Calculated properties

Calculations on rutile TaO2 (P42/mnm) with HSE06 yield a theoretical density of 10.09 g/cm^3. When it is measured, the density is 10 g/cm³ (tetragonal, 298 K).